PET-OMat-S (machine-learned potential) gives orthorhombic InI(0 0 1) surface [Cmcm, no. 63] (9.3 Å film) a γ_surf of 0.10 J m-2.

PW91 gives a neutral Ga-on-N antisite in wurtzite GaN [P63mc] (under +0.75% of biaxial strain in the (0001) plane, 36-atom cell, N-rich) (remark: doubtful: it includes the strain energy of another functional's geometry) an E_form of 7.82 eV.

PBEsol gives orthorhombic CoCuSi2(0 1 0) surface [Pmc21, no. 26] (17.0 Å film) a DOS within ~0.2 eV of E_F of 0.428 states/eV per atom.

PBE predicts that the (11-20) surface of YbTlSSe [R3m] (6.3 Å film) has a mean nearest-neighbour distance of 2.800 Å, a geometric slab thickness excluding atomic radii of 4.496 Å and a shortest nearest-neighbor distance of 2.688 Å.

HSEsol predicts that zinc-blende SiGe(1 1 0) surface [F-43m, no. 216] (3.9 Å film, hydrogen-capped) has an electron affinity χ of 2.62 eV.

SevenNet-0 (machine-learned potential) predicts that trigonal Pb3Zr2TiO9 [P3m1, no. 156] has an atomic volume of 14.4 Å^3/atom.

PBEsol gives tetragonal LaYAl2O6 [P4/mmm, no. 123] an enthalpy of mixing ΔH_mix from the Pm-3m end members LaAlO3 and YAlO3 of 3.901 meV per atom.

PBEsol gives orthorhombic PtNiGeSi(1 0 0) surface [Pmn21, no. 31] (7.1 Å film) a total DOS at the Fermi energy of 0.383 states/eV per atom.

PBE predicts that tetragonal BaSrTi2O6 [P4/mmm, no. 123] has a crystal density of 5.480 g/cm³, a mean nearest-neighbour distance of 2.154 Å, a lattice parameter a of 5.633 Å, a cell length c of 3.979 Å and an average nearest-neighbor distance around Ti (CN = 6) of 1.991 Å.

PBE+D3(BJ) gives trigonal Li2SnN2(10-11) surface [P-3m1, no. 164] (10.0 Å film) an electron affinity χ of 2.35 eV.

HSE06@PBE gives the (11-20) surface of KInS2 [R-3m] (3.9 Å film) an electron affinity χ of 2.41 eV.

GLLB-SC predicts that monoclinic Sn3GeHf2N8 [Pm, no. 6] (remark: doubtful) has a reciprocal of the direction-averaged inverse hole effective mass of 1.708 m_e.

PBEsol predicts that As substituting for Si (site 5 of 7) in Ta2W2GeSi7 [Cm] (3.57% As) has a DOS within ~0.4 eV of E_F of 0.240 states/eV per atom.

LAK gives hexagonal MgLiP(10-10) surface [P-62m, no. 189] (22.7 Å film) an E_vac − E_VBM of 4.02 eV.

PBEsol predicts that lead incorporated on the indium sublattice in CuAu-ordered InGaP2 [P-4m2, no. 115] (1 in 8) has a lattice parameter a of 4.003 Å, a cell length c of 5.735 Å, an average nearest-neighbor distance at the 4-coordinate dopant site of 2.662 Å and a ΔV/V (per-atom volumes) of 1.499 %.

r²SCAN+D3(BJ) gives arsenic incorporated on the sulfur sublattice (next to 3 Mo) in hexagonal TiMoS4 [P-6m2, no. 187] (1 in 16) a substitutional energy of 1.91 eV.

PBEsol gives rhombohedral Si2CGe [R3m, no. 160] (remark: doubtful) a lattice parameter a of 3.341 Å and a cell length c of 18.17 Å.

PBEsol gives the (11-20) surface of Cd5S4Te [R3m] (6.3 Å film) a mean nearest-neighbour distance of 2.506 Å, a geometric slab thickness excluding atomic radii of 5.156 Å and a shortest nearest-neighbor distance of 2.452 Å.

HSE06 gives a sheet of TiIrBr6 [C2] (1 layer) an E_vac − E_VBM of 6.68 eV.

r2SCAN predicts that the (0001) surface of C40 CrSi2 [P6222] (10.5 Å film) has a γ_surf of 2.00 J m-2.

r²SCAN+D3(BJ) predicts that monoclinic NbW3Se8 [Pm, no. 6] has a formation energy per atom of -0.60 eV atom⁻¹.

r²SCAN+D4 gives hexagonal Al2SSe [P-6m2, no. 187] an electron band mass of 0.52 m_e.

HSE06 gives trigonal Rb2PdC2(11-20) surface [P-3m1, no. 164] (10.9 Å film) an electron affinity χ of 1.21 eV.

PBE predicts that Nb substituting for Ta in TaPbS2 [P63/mmc] (25% Nb) (remark: doubtful: differences from other cells or methods may come from unequal k-meshes, smearings or other settings) has a DOS within ~0.4 eV of E_F of 0.328 states/eV per atom.

LDA predicts that cubic YPb3(1 1 1) surface [Pm-3m, no. 221] (11.3 Å film) (remark: doubtful) has a DOS within ~0.2 eV of E_F of 0.770 states/eV per atom.

r²SCAN+rVV10 gives SrAu2 [P6/mmm] a theoretical electronic band gap of 0.00 eV.

SevenNet-l3i5 (machine-learned potential) gives orthorhombic W2MoSi6(0 0 1) surface [C222, no. 21] (6.6 Å film) a γ_surf of 1.39 J m-2.

HSE06@PBE gives orthorhombic PbSnO2(1 1 0) surface [Imma, no. 74] (3.9 Å film) an E_vac − E_VBM of 5.50 eV.

PBE gives trigonal CoCuSn2(10-10) surface [P-3m1, no. 164] (13.8 Å film) a DOS within ~0.2 eV of E_F of 0.688 states/eV per atom.

PET-OMat-S (machine-learned potential) gives orthorhombic LaCo2Ni2Zn [Ama2, no. 40] a K_0 of 117 GPa.

r2SCAN predicts that a neutral vacancy on the oxygen sublattice in tetragonal HfO2 (24-atom cell) has a largest displacement of a host atom of 0.075 Å.

PBE gives tetragonal Ti3Pt3Ge2Si [I-4m2, no. 119] a formation energy per atom of -0.88 eV atom⁻¹.